Calculated properties

(001)-oriented monoclinic HfO2 on amorphous SiO2, O atom (bonded to 4 Hf at 2.14 to 2.31 Å; 2.3 Å from the defect's centre; 5.2 Å into the monoclinic HfO2 from the interface) at an O vacancy (charge +1; spin moment 1 μB; 5.9 Å into the monoclinic HfO2 from the interface) in a stack by HSE06 ΔSCF (remark: atoms' shifts narrowly missed their lab check; one small model of the interface; the mean of any spin-split line) -> ΔBE of O 1s (reference: mean line inside monoclinic HfO2, defect absent) 0.74 eV
polar orthorhombic (Pca21) HfO2 with La on 12.5% of the cation sites and compensating vacancies on 3.12% of the O sites, with the dopants filling adjacent cation planes in turn, normal to the polar phase's b axis, stress-free, Hf28La4O62 cell, single domain, axis 1 the long one and 3 along the polarization as counted from fluorite by GGA-PBEsol (remark: not checked against measurements) -> stress-form piezoelectric constant (e33) -1.44 C/m2, stress-form piezoelectric constant (e31) -1.16 C/m2, stress-form piezoelectric constant (e32) -1.47 C/m2, stress-form piezoelectric constant (e15) -0.15 C/m2, stress-form piezoelectric constant (e24) 0.49 C/m2
cubic yttrium(III) oxide (Ia-3), N atom occupying an O lattice site next to a vacant O site, charge +2, spin 1/2, about C1 symmetry, nucleus: Y with 4 O at 2.16 to 2.24 Å and 1 N at 2.21 Å, 2.21 Å from the atom with the most spin by DD-PBE0 on HSE06 geometries -> ∫(ρ↑ − ρ↓) dV over the atom's Voronoi cell 0.026 electrons
pristine GaN (10-10) facet, C atom (bonded to 3 H and Ga; one of 3 alike) of intact adsorbed GaMe3, adsorbate coverage of 1.01 per nm² by r2SCAN ΔSCF on r2SCAN+rVV10 geometries (remark: not checked against measurements; at best metastable, as a reacted form is lower) -> C 1s binding energy shift with respect to C bound to 3 H and one Ga in gaseous trimethylgallium -1.59 eV, initial-state contribution to the C 1s core-level shift relative to C bonded to 3 H and Ga in gaseous GaMe3 0.13 eV, final-state part of the C 1s binding-energy shift vs. C bonded to 3 H and Ga in gas-phase TMGa -1.72 eV
rhombohedral perovskite lanthanum aluminum oxide, Zr atom occupying a La lattice site, chemical potentials referenced to the elemental phases by rev-vdW-DF2 with HSE06 band edges (remark: not checked against measurements) -> defect formation enthalpy with the Fermi energy at midgap 1.68 eV, favoured charge state with the Fermi energy at the middle of the band gap 1 e
amorphous SiO2 on amorphous InGaZnO4, Ga atom (bonded to 4 O at 1.82 to 1.95 Å; 3.2 Å from the defect's centre; 3.3 Å into the amorphous InGaZnO4 from the interface) at an O vacancy with 2 N in place of 2 O beside it (charge +2; 1.1 Å into the amorphous InGaZnO4 from the interface) in a stack by HSE06 ΔSCF (remark: atoms' shifts narrowly missed their lab check; one small model of the interface; includes a wider rearrangement of the stack; an unsure alignment) -> Ga 2p binding energy shift with respect to the same atom without the defect 0.87 eV
w-AlN with 25% of the cation sites occupied by Mg and 25% by Hf (dopants in fully substituted c-axis columns), Al24Mg12Hf12N48 supercell, zero stress by r2SCAN+rVV10 (remark: not checked against measurements) -> lattice constant a 3.323 Å, unit-cell parameter c 4.953 Å
reactant adduct in the vapor-phase ligand-exchange step SiHCl(CH3)2 + BH3 → SiH2ClCH3 + BH2CH3, spin-zero state by r2SCAN-D4//ωB97X-D3(BJ) (remark: not checked against measurements) -> H_rel (298 K, separated reactants as zero) -78.3 kJ mol⁻¹
abstraction reaction H + V(N(CH3)2)4 → V(CH3NCH2)(N(CH3)2)3 + H2 (gas phase) by r2SCAN-D4//ωB97X-D3(BJ) (remark: the same calculation in ωB97M-V missed its lab check on transition metals' reaction enthalpies; a ground state's spin is unsure) -> enthalpy of reaction at 298 K -67.0 kJ mol⁻¹
amorphous phase of In-Ga-Zn-O with 1:3:6 cation stoichiometry, O atom (neighbours Ga at 1.78 Å (which has 4 O), Zn at 1.96 Å (3 O), In at 2.12 Å (5 O); 2.52 Å from the defect) at an O vacancy with one H 2.4 Å away (charge -1; as H on metal; the missing O was bonded to 2 In, 1 Ga and 1 Zn; the metals nearest to the vacant site are In at 1.7 Å, Ga at 1.9 Å, Zn at 2.3 Å, In at 2.6 Å and Zn at 3.4 Å) by r²SCAN (remark: not checked against measurements; a learned potential made the glass; it may ionize in a larger cell; metals trap two of the electrons, and in HSE06 such forms are almost never as stable as charge +1; without the cell's charged background, about 0.2 eV higher per unit of positive charge; with the core hole its sign may differ) -> ΔEB(O 1s, initial state) with respect to the pristine-film O average -0.28 eV, initial-state oxygen 1s core-electron binding energy minus that of the same atom without the defect -0.94 eV
intergranular diffusion of B along the Σ5 (001) twist grain boundary of fcc Ir by RPBE (remark: the same calculation in r2SCAN missed its lab check) -> energy of substitutional B above the most favourable B configuration there 0.83 eV, interstitial boron energy relative to the most stable boron state there 0.00 eV
a rearranged form of bare β-Si3N4(0001), after adsorbing 9.3 Cl per nm², 1.50 nm² cell by r2SCAN+rVV10 (remark: a rebuilt layer, which a real surface needn't reach) -> initial-state mean Bader charge of the surface silicon atoms that go on to bond 1 added Cl 3.10 e, mean QTAIM (Bader) atomic charge of surface Si in the modified surface, 1 added Cl attached 3.16 e, starting mean length of the surviving Si–N back bonds at surface Si to which 1 added Cl will be bonded 1.753 Å, average length of the unbroken Si–N back bonds after surface modification, for surface Si atoms with 1 added Cl attached 1.740 Å
ferroelectric orthorhombic hafnium dioxide, S atom occupying an O lattice site, lattice site of multiplicity 4 and Wyckoff letter a, bonded to 3 Hf and 1 O, bond lengths averaging 2.21 Å by r²SCAN -> S–O nearest-neighbour bond length for charge +6 1.56 Å, distance of the S atom from the lattice site, charge +6 1.45 Å
bare m-ZrO2(001) surface, ordered monolayer of the alcohol C4H10O (R-OH → RO* + H*, R = butyl, H* on a surface anion) by optB88-vdW on rev-vdW-DF2 geometries (remark: this kind of calculation missed its lab check) -> surface density that minimises the energy per molecule, of the two values 2.48 and 3.73 2.48 molecules/nm²
bare silicon (001) surface with a 2×1 reconstruction, band of the P-H stretch of PH2 bonded to Si (2 modes per cell) at the reacting site after the step PH3(g) → PH2* + H* (at the two atoms of one dimer (bare Si and bare Si)), lateral cell size 2.4 nm² by GGA-PBEsol (remark: not checked against measurements; the product may have lower forms) -> absolute IR intensity A per cell (E-field perpendicular to the surface) 2.8 km/mol
WBr5 on CH3-precovered (4.8 nm⁻²) Si-terminated tetragonal WSi2(112), simulation cell of 1.24 nm² in the surface plane by rev-vdW-DF2 (remark: the surface itself rearranges; the layer rearranges into a higher form than its reference, and a lower one may exist) -> smallest bond length between W of the adsorbate and Si of the surface 2.45 Å, shortest W(adsorbate)–W(surface) bond length 3.28 Å, smallest bond length between Br of the adsorbate and W of the surface 2.69 Å, smallest bond length between Br of the adsorbate and Si of the surface 2.51 Å, maximum W–Br bond distance in the adsorbate 2.68 Å
amorphous GaZnO_x (Ga/Zn = 1/1), Zn atom (bonded to 5 O at 1.94 to 2.16 Å), quenched, defect-free, sample ID 8 by r²SCAN (remark: such values missed their lab check; a learned potential made the glass) -> ⁶⁷Zn NMR quadrupolar coupling parameter C_Q 19.5 MHz, asymmetry parameter η of the electric field gradient tensor 0.55
CH3CHCH adsorbed on Ni/Si-terminated NiSi(010) (axes b < a < c) by rev-vdW-DF2 (remark: this method missed its lab check) -> energy of formation from CH4(g) and H2(g) 1.84 eV
tungsten(IV) selenide (WSe2), Se knock-on, 2H stacking, PKA with 3 bonded W, 150-atom cell, 0 K, lattice from r2SCAN+rVV10, launched along [-1 0.24 0.76 0.03] (38° from a bonded neighbour), path 1.0 Å from the Se atom 3.1 Å in front, one trajectory with 27.1 eV recoil energy by r2SCAN molecular dynamics -> recoil atom kinetic energy after 61.49 fs 5.13 eV, recoil atom kinetic energy after 93.31 fs 1.14 eV, recoil atom kinetic energy after 141.98 fs 1.41 eV, recoil atom kinetic energy after 206.88 fs 0.62 eV, recoil atom kinetic energy after 311.6 fs 0.36 eV, recoil atom kinetic energy after 463.81 fs 0.53 eV
CdMg3Te4 (P-43m), Ge atom occupying a Te lattice site, chemically ordered alloy by r2SCAN+rVV10 -> Bader charge of the Ge atom in charge state +4 0.38 e, Bader charge of the Ge atom in charge state +2 0.06 e, Bader charge of the Ge atom in charge state +1 -0.76 e, Bader charge of the Ge atom in charge state 0 -1.15 e, Bader charge of the Ge atom in charge state -1 -1.58 e, Bader charge of the Ge atom in charge state -2 -1.94 e
reaction Ta((CH3)3CN)(N(CH3)2)3(g) + 2 SiH2Cl2(g) → TaSi2(s) + CH3C(CH2)CH3(g) + 2 CH3NCH2(g) + 2 HCN(g) + 7/2 H2(g) + 4 HCl(g) by r2SCAN+rVV10//rev-vdW-DF2 (remark: this method missed its lab check, putting depositions too far uphill) -> ZPE-uncorrected reaction energy (electronic energies only) 10.50 eV, reaction free energy at 200 °C with each gas at 1 bar 3.07 eV, reaction free energy at 300 °C with each gas at 1 bar 1.77 eV, reaction free energy at 400 °C with each gas at 1 bar 0.45 eV
a bilayer of MoSiGeN4 (N-Si-N-Mo-N-Ge-N from the bottom) on MoSiGeN4 (N-Ge-N-Mo-N-Si-N from the bottom) in AbBcBbA AbBcBbA stacking, sites lettered from the bottom, anions in capitals by r2SCAN+rVV10 (remark: not checked against measurements) -> energy vs. the AbBcBbA BcCaCcB stacking 70.48 meV per unit cell, vdW gap d_vdW (atomic plane to atomic plane) 3.496 Å
CHCHCC(ads) → CCHCC(ads) + H(ads) on RuAl(110) with mixed Al/Ru termination by r2SCAN+rVV10//rev-vdW-DF2 (remark: the same calculation in rev-vdW-DF2 missed its lab check; the slab's lower magnetic state isn't used) -> Ea from the adsorbed reactant 0.72 eV
amorphous SiO2 containing 1.4 free OH per nm², top Si atom (originally bonded to 4 O) carrying 2 hfac (the surface has 2 H on its O atoms), lateral cell area of 1.45 nm² by r2SCAN+rVV10 (remark: a state may be metastable; another Si also takes a fifth neighbour, which the equation doesn't show; crowded by its periodic images; one patch of a glass that a learned potential made; the site is in a strained three-membered ring; the surface is metastable, as it has a lower form) -> outward movement of the Si atom 1.81 Å, number of bonds anchoring the silicon atom to the surface that remain 1
tantalum heminitride (Ta2N) (P-3m1), free-standing (0001) nanofilm (thickness 1.47 nm), slab of 9 atomic planes cleaved to leave Ta 1.26 Å above the underlying N plane on each face, conduction along [1-100] at 300 K by RPBE on rescaled r2SCAN geometries (remark: not checked against measurements) -> Sharvin conductance per width GSh/W at a Fermi-level offset of -0.2 eV 10.5 G₀/nm, Sharvin conductance per width GSh/W at a Fermi-level offset of -0.1 eV 9.57 G₀/nm, Sharvin conductance per width GSh/W at a Fermi-level offset of +0.1 eV 9.21 G₀/nm, Sharvin conductance per width GSh/W at a Fermi-level offset of +0.2 eV 11.0 G₀/nm
the reaction Si2H6* + I* → SiH3SiH2* + HI* on Mo(110) precovered with 5.3 I per nm², 1.12 nm² cell by r2SCAN+rVV10//rev-vdW-DF2 (remark: not checked against measurements; an adsorbed state may be short-lived; only a state on top of the layer, and a chemisorbed one may have been missed; it may split as it lands; the layer rearranges into a higher form than its reference, and a lower one may exist; an adsorbate has partly split) -> ΔE_rxn (species adsorbed separately) -0.50 eV
amorphous Ga2O3, O atom (bonded to 3 Ga; to 2 Ga without the defect; 2.92 Å from the defect) at an O vacancy (charge +2; the missing O was bonded to 3 Ga; nearest metals Ga at 1.8 Å, Ga at 2.5 Å, Ga at 2.5 Å, Ga at 2.5 Å and Ga at 3.1 Å) by r²SCAN (remark: such values missed their lab check; a learned potential made the glass; includes a lasting rearrangement of the glass) -> electric quadrupole coupling constant C_Q of the O-17 nucleus 5.48 MHz, asymmetry parameter η of the electric field gradient tensor 0.67
pre-reactive complex of the gas-phase protonolysis reaction NiCl2 + CH3CH(CH3)OH -> Ni(CH3CH(CH3)O)Cl + HCl, triplet multiplicity by PBE0-D3(BJ)//ωB97X-D3(BJ) (remark: not checked against measurements) -> H_rel (298 K, separated reactants as zero) -100.0 kJ mol⁻¹
slab of Ge(110) whose top-layer atoms are each capped with one H, etch step (*Ge)(*GeH)2GeH + Br(g) → (*Ge)(*GeH)2Ge• + HBr(g) (Br• taking H), periodic slab with a lateral area of 1.36 nm² by r2SCAN+rVV10 (remark: other bonds change too; the etchant has already bound at the start; the saddle may be that of another motion) -> transition-state shift in the cell's outward dipole moment, referenced to the surface before the step -0.85 e Å, q_Hirshfeld(reacting Ge, TS) 0.06 e, q_Hirshfeld(reacting H, TS) -0.05 e, q_Hirshfeld(reacting Br, TS) -0.28 e
a-Al2O3 with 7.2 F/nm², ligand transfer F* + GeCl4 → Cl* + GeFCl3, which hands Cl to a top Al atom (originally bonded to 2 O and 2 F), lateral cell area of 1.11 nm² by transition-state theory on RPBE//r2SCAN+rVV10 (remark: r2SCAN+rVV10 missed its lab check on barriers; a lower path may exist; one patch of a glass that a learned potential made; the surface is metastable, as it has a lower form) -> lg(r/s⁻¹) per free surface site at 150 °C, starting from the gas at a pressure of 1 Torr -12.7, lg(r/s⁻¹) per free surface site at 250 °C, starting from the gas at a pressure of 1 Torr -10.1, lg(r/s⁻¹) per free surface site at 350 °C, starting from the gas at a pressure of 1 Torr -8.4
H_i point defect near the interface of a-HfO2 on a-Al2O3, d = 2.7 Å from interface 1 into a-HfO2, bonding: 1 O (q = +1), 2 Hf (q = -1) by HSE (remark: one site in one model; includes a wider rearrangement of the stack; the H stays a proton, with its electrons on the stack's own atoms; its depth differs with its charge; this method missed its lab check) -> effective correlation energy U (negative for negative-U behavior), charge state 0 -2.81 eV
reaction Rh(EtCp)(chd)* + O* → Rh(cyclo[CH2CHCHCHCHCH])(EtCp)* + OH* on Rh(111), chd: 1,3-cyclohexadiene by harmonic transition-state theory on RPBE//rev-vdW-DF2 (remark: an adsorbate's ring lies on the surface, and has nearly left its metal) -> log10 of the reverse rate constant in s⁻¹ at 300 °C, per site at unit coverages -4.3